r2SCAN molecular dynamics gives the recoil ejection of Mg from the surface of (100) surface of MgO, initially bare, where 0.7 O per nm² are each replaced by 2 Cl (outward normal kick of 12.66 eV, Mg site with 4 Mg-O and 1 Mg-Cl bonds to the surface, 2.45 Å down from the uppermost atom, 1.41 nm² surface cell at 0 K, one trajectory) a force on magnesium directed back towards the surface at 5.43 fs of 2.54 eV/Å, a force on magnesium directed back towards the surface at 11.16 fs of 3.92 eV/Å, a force on magnesium directed back towards the surface at 16.38 fs of 4.45 eV/Å, a force on magnesium directed back towards the surface at 23.49 fs of 4.45 eV/Å, a force on magnesium directed back towards the surface at 32.1 fs of 2.80 eV/Å and a force on magnesium directed back towards the surface at 40.68 fs of 1.76 eV/Å.